First-principles data

r2SCAN gives an O atom (bonded to 1 In and 2 Ga; 2.48 Å from the defect) at interstitial H (charge -1; as H on metal; nearest metals Ga at 1.6 Å, Ga at 1.8 Å, Ga at 2.6 Å, Zn at 2.7 Å and Zn at 3.4 Å) in amorphous InGaZnO4 of low density (5.24 g/cm³) (remark: not checked against measurements; a learned potential made the glass; usually not the lowest form at this charge; without the cell's charged background, about 0.2 eV higher per unit of positive charge; with the core hole its sign may differ) an initial-state O 1s core-level shift (CLS) from the mean O binding energy in the defect-free film of 0.36 eV and an initial-state oxygen 1s core-electron binding energy minus that of the same atom without the defect of -0.04 eV.